{"compound": "Y2Au2Sn", "space_group": "P42/mnm", "system": "(101) surface, 10.7 Å film", "method": "r²SCAN+rVV10", "density of electronic states g(E) within roughly 0.2 eV on either side of the Fermi level [states/eV per atom]": 0.574}
{"compound": "Hf₆P₃SeS₅", "space_group": "Cm", "method": "rev-vdW-DF2", "volume [Å³/atom]": 20.5}